Simulation summary

[SG4] Cu2HPS4 (P1): bulk modulus = 50 GPa
[BEEF-vdW] rhombohedral Au1 Pd8 Sn6 (R-3), (11-20) slab, 7.8-Å-thick slab: theoretical band gap = 0.0 eV
[DFT-r2SCAN] tetragonal Mo4 Ta5 (I4/mmm), (100) slab, 19.3-Å-thick slab: work function = 4.0 eV
[PBEsol+DMFT] monoclinic Co3 Ni2 Pt1 (C2/m): theoretical band gap = 0.0 eV